{"compound": "lanthanum molybdenum oxide (La3MoO6)", "space_group": "R-3", "system": "neutral O monovacancy (next to 1 Mo), 40-atom cell", "method": "HSE06", "remark": "not the ground state", "calculated largest energy gap near the Fermi level [eV]": 1.756, "calculated energy gap between occupied and unoccupied states [eV]": 1.756, "net spin magnetic moment per cell [μ_B]": 12, "largest local spin magnetic moment μ_spin [μ_B]": 2.043}
{"compound": "ruthenium triiodide", "space_group": "P63/mcm", "method": "vdW-DF-cx", "remark": "doubtful: the cell's symmetry or starting geometry may have kept it from a lower structure", "near-Fermi-level density of states (DOS, window half-width ≈ 0.4 eV) [states/eV per atom]": 0.921}
{"compound": "Rh6CaGe3Sb", "space_group": "P-6m2", "method": "PBEsol", "near-Fermi-level density of states (DOS, window half-width ≈ 0.4 eV) [states/eV per atom]": 0.400}
{"compound": "orthorhombic lanthanum orthotantalate", "system": "Ta-site Y, 1 in 4", "method": "PBEsol", "substitution energy E_sub [eV]": 2.94}
{"compound": "alpha-Sn", "space_group": "Fd-3m", "system": "Pt substituting for Sn, 1 in 32", "method": "PBEsol", "near-Fermi-level density of states (DOS, window half-width ≈ 0.4 eV) [states/eV per atom]": 0.259}
{"compound": "potassium thallium indium oxide (K2TlInO4)", "space_group": "P2/m", "system": "neutral Tl monovacancy, 32-atom cell, from the pure elements", "method": "PBEsol", "ΔEf [eV]": 6.25}
{"compound": "ordered K2.5Li0.5Sb", "space_group": "R-3m", "system": "(11-20) face, 11.9 Å film", "method": "HISS", "calculated VBM–CBM gap [eV]": 0.89}
{"compound": "CrV2MoN4", "space_group": "P3m1", "method": "r²SCAN", "remark": "without LO-TO splitting", "ω_max(Γ) [cm-1]": 669}
{"compound": "Mg2Sc3Zr", "space_group": "P4/mmm", "method": "r²SCAN", "elastic constant C33 [GPa]": 71.69, "elastic constant C44 [GPa]": 59.53, "Poisson's ratio from the Hill-averaged bulk and shear moduli": 0.243, "polycrystalline longitudinal elastic wave velocity vl [km/s]": 5.671, "shear sound speed (polycrystalline) [km/s]": 3.305, "Debye temperature from elastic constants [K]": 380.1}
{"compound": "Sr-La-Cu compound SrLa2Cu6", "system": "film, in (10-10) orientation,, about 13 Å thick ({11-20} on the underlying hexagonal axes), with Ag for the outermost Cu", "method": "WC", "near-Fermi-level density of states (DOS, window half-width ≈ 0.2 eV) [states/eV per atom]": 0.711}
{"compound": "Mg-V-Ni compound Mg2VNi9", "space_group": "P4/mmm", "system": "vanadium-site Ti, 1 in 4", "method": "GAM", "remark": "doubtful: the average over energy may be far from the value at the Fermi level itself, and can even change the other way", "near-Fermi-level density of states (DOS, window half-width ≈ 0.4 eV) [states/eV per atom]": 1.288}
{"compound": "Ti-Ni-Cu-Al compound TiNi2CuAl2", "space_group": "Amm2", "system": "neutral interstitial B atom, 24-atom cell", "method": "r²SCAN", "largest atomic shift in the host crystal [Å]": 0.349}
{"compound": "La-Zn-In compound La6ZnIn5", "space_group": "Cmmm", "system": "(010) face, 16.4 Å film", "method": "AM05", "calculated VBM–CBM gap [eV]": 0.00}
{"compound": "Zn6HgS5Se2", "space_group": "Cm", "system": "S-site As (site 1 of 5), 1 in 15", "method": "LDA", "calculated largest energy gap near the Fermi level [eV]": 0.462, "calculated energy gap between occupied and unoccupied states [eV]": 0.000}
{"compound": "calcium magnesium sulfide (Ca4MgS5)", "space_group": "Immm", "system": "neutral Ca monovacancy (site 2 of 2), 30-atom cell", "method": "r²SCAN", "average outward relaxation of the first-neighbor shell around the defect [Å]": 0.044, "largest atomic shift in the host crystal [Å]": 0.118}
{"compound": "barium zirconium oxide", "space_group": "I4/mcm", "method": "r²SCAN", "unit-cell edge length a [Å]": 5.945, "lattice constant c [Å]": 8.412}